4H-SiC (P63mc), B on Si's site next to Cl on C's site, 4H polytype, charge -1, spin 1/2, on the hexagonal site of C and the quasi-cubic site of Si, about C1 symmetry, nucleus: Si with 3 C at 1.83 to 1.84 Å and 1 Cl at 2.44 Å, with the most spin by HSE (remark: the isotropic part lacks core polarization) => isotropic ²⁹Si hyperfine coupling a -107 MHz, axial ²⁹Si hyperfine coupling b (A∥ = a + 2b) -41.6 MHz
silicon, Ca_i center, charge 0, spin 1, about C3v symmetry, nucleus: Si with 4 Si at 2.35 to 2.36 Å, 5.97 Å from the atom with the most spin, mean of 6 alike by DD-PBE0 on HSE06 geometries (remark: probably depends on the cell's size; the isotropic part lacks core polarization) => isotropic ²⁹Si hyperfine coupling a -10.3 MHz, axial ²⁹Si hyperfine coupling b (A∥ = a + 2b) -0.21 MHz
zinc-blende SiGe, H_i-Ga_Si pair, an ordered alloy, charge -1, spin 1/2, about Cs symmetry, nucleus: Si with 4 Ge at 2.39 to 2.40 Å, 8.23 Å from the atom with the most spin, mean of 2 alike by HSE (remark: this charge is never the stable one; probably depends on the cell's size; the isotropic part lacks core polarization) => isotropic ²⁹Si hyperfine coupling a -28.1 MHz, axial ²⁹Si hyperfine coupling b (A∥ = a + 2b) -1.17 MHz